DFT results

When the quartz-type GeO$_{2}$(0001) surface (9.4-Å-thick slab) is calculated with MS2, the ionization potential (IP) is 8.32 eV.